r2SCAN gives Co3Pt6NiPd2 (space group P-1, triclinic) a magnetization M of 0.80 μB/atom.